{"formula": "SiC (4H polytype, (11-20) face, H-covered)", "case": "neutral S atom on C's site, in-plane supercell area of 1.07 nm²", "xc": "r2SCAN+rVV10", "remark": "this method missed its lab check; includes a rearrangement of the surface", "segregation energy from the fifth atomic layer to the fourth atomic layer (negative if favourable) [eV]": -0.01}
{"formula": "amorphous In-Ga-Zn oxide (In:Ga:Zn = 5:1:6)", "case": "O atom (bonded to 1 In and 2 Zn; to 1 In and 3 Zn without the defect; 2.52 Å from the defect) at an O vacancy (charge +2; the missing O was bonded to 2 In and 1 Ga; nearest metals Ga at 1.8 Å, In at 2.4 Å, In at 2.6 Å, Zn at 3.2 Å and In at 3.5 Å)", "xc": "r2SCAN meta-GGA", "remark": "such values missed their lab check; a learned potential made the glass; the sign means little, as η is near 1", "¹⁷O NMR quadrupolar coupling parameter C_Q [MHz]": 4.93, "quadrupolar asymmetry parameter η_Q": 0.93}
{"formula": "indium gallium oxide (amorphous, 1 In per 2 Ga)", "case": "O atom (bonded to 1 In and 2 Ga at 1.83 to 2.12 Å), quenched structure 6, no defects", "xc": "r2SCAN with semicore states", "remark": "such values missed their lab check; a learned potential made the glass", "¹⁷O NMR quadrupolar coupling parameter C_Q [MHz]": 4.76}
{"formula": "HfO2", "sg": "Pca21, No. 29", "case": "Si_Hf–O_i complex, charge +1, C1 symmetry, local vibrational mode: the only one, mainly a stretch of O-O", "xc": "PBEsol at r2SCAN's lattice", "remark": "its lab check passed, but had no case like this", "harm. freq. [cm⁻¹]": 1058}
{"formula": "a single Ru adatom at a B step (with a triangular microfacet) of Pd(111)", "xc": "GGA-PBEsol", "remark": "the same calculation in r2SCAN+rVV10 missed its lab check on barriers; the adatom is metastable, as it's lower once it enters or rearranges the surface", "hop barrier on the terrace at the top of the step [eV]": 0.082, "migration barrier along the step bottom, by hopping [eV]": 0.591, "E_hop for descent over the step (from the upper edge) [eV]": 0.724, "step-edge (Ehrlich–Schwoebel) barrier for interlayer hopping, descent saddle minus terrace saddle [eV]": 0.792, "exchange barrier for interlayer transport down the step, measured from the upper-edge site [eV]": 0.000, "Ehrlich–Schwoebel barrier for exchange (step-descent saddle energy minus terrace saddle energy) [eV]": 0.067}
{"formula": "HfSiO4", "sg": "I41/amd, No. 141", "case": "N_O–N_O complex, charge +1, spin 1/2, about C1 symmetry, nucleus: O with 1 Si at 1.61 Å and 2 Hf at 2.13 to 2.30 Å, 2.83 Å from the atom with the most spin", "xc": "DD-PBE0 on HSE06 geometries", "remark": "a lower, rearranged state exists; the sign means little, as η is near 1", "eQV_zz/h at the ¹⁷O nucleus [MHz]": -2.87}
{"formula": "gas-phase reaction CHCCHCCO → CHCCCCO + H", "xc": "a collision-limit estimate on ωB97M(2)//PBE0-D3(BJ) with Lindemann falloff", "remark": "not checked against measurements", "log k upper limit (base 10, k in s⁻¹) at 300 °C and 100 Pa N2": -15.1}
{"formula": "model 2 of an amorphous SiO2 film on amorphous InGaZnO4", "case": "In atom (bonded to 5 O at 2.08 to 2.17 Å; 5.2 Å from the defect's centre; 1.2 Å into the amorphous InGaZnO4 from the interface) at an O vacancy with added H (charge +3; 2.4 Å into the amorphous InGaZnO4 from the interface) in a stack", "xc": "HSE06 ΔSCF", "remark": "atoms' shifts narrowly missed their lab check; one small model of the interface; includes a wider rearrangement of the stack; an unsure alignment; atoms move off their sites; the passivant doesn't stay bonded at the defect", "In 3d core-electron binding energy shift (ΔCEBE), zeroed at the interior average of the amorphous InGaZnO4 film without the defect [eV]": 0.54}
{"formula": "polar orthorhombic (Pca21) HfO2 with Y on 6.25% of the cation sites and W on 3.12% of the cation sites", "case": "stress-free, one quasi-random Hf29Y2WO64 cell, uniform polarization reversal with the polar and spacer layers swapping roles", "xc": "r2SCAN meta-GGA", "remark": "the same calculation in r2SCAN+rVV10 missed its lab check; another path to the same state is lower; real films switch at far lower fields", "intrinsic switching field from the maximum slope of the energy path, forward [MV/cm]": 16.3, "backward-switching intrinsic E_c, from the steepest gradient of the energy–polarization path [MV/cm]": 14.5}
{"formula": "SiH3N(CH3)2* → N(CH3)2* + SiH3* step on Si-terminated NbSi2(10-12) already holding 7.8 CH3* per nm²", "case": "in-plane cell area 1.53 nm²", "xc": "optB88-vdW//rev-vdW-DF2", "remark": "the same calculation in rev-vdW-DF2 missed its lab check on clean surfaces' barriers; the surface itself rearranges; the saddle has no imaginary mode on a rigid slab; the layer rearranges into a higher form than its reference, and a lower one may exist; may include a further rebuilding of the surface", "activation energy (E_a) relative to the adsorbed reactant state [eV]": 1.63}
{"formula": "A-La2O3", "case": "Al_La–Al_La complex, net charge 0 e", "xc": "r2SCAN meta-GGA", "remark": "such values missed their lab check", "initial-state E_B(defective) − E_B(pristine) for O 1s, averaged over 2 atoms 1.3 Å from the defect center [eV]": 0.57, "initial-state E_B(defective) − E_B(pristine) for O 1s, averaged over 4 atoms 2.7 Å from the defect center [eV]": 0.24, "mean O 1s BE shift vs. defect-free bulk in the initial-state approximation (2 atoms 3.9 Å from the defect centre, lower-valued of 2 groups at this distance) [eV]": -0.30, "initial-state O 1s core-level binding energy shift relative to the pristine crystal for an atom 3.9 Å from the defect center (higher value of 2 inequivalent site types at that distance) [eV]": -0.24, "initial-state E_B(defective) − E_B(pristine) for O 1s, averaged over 2 atoms 4.9 Å from the defect center [eV]": -0.30}
{"formula": "4H-SiC (space group P6₃mc) with 1.56% of the Si atoms replaced by Tl (7.6×10²⁰ cm⁻³)", "case": "r2SCAN cell dimensions of the dopant-free crystal, periodic neutral dopants, h site 4-fold coordinated by C, local point group 3m, spin-orbit effects excluded", "xc": "HSE06 on r2SCAN geometries", "remark": "not checked against measurements; another form is close in energy, and other methods may prefer it; the valence band edge is ill-defined", "calculated mean energy of the second-lowest minority-spin in-gap impurity band relative to the VBM [eV]": 0.47, "calculated E_bottom of the second-lowest minority-spin in-gap impurity band measured from the VBM [eV]": 0.45, "calculated maximum energy of the second-lowest minority-spin in-gap impurity band above the VBM [eV]": 0.55, "electron occupancy of the next-to-lowest minority-spin impurity band in the gap [%]": 24, "Tl character of the second-lowest minority-spin in-gap impurity band [%]": 15, "weight of the second-lowest minority-spin in-gap impurity band on the atoms neighboring Tl [%]": 32}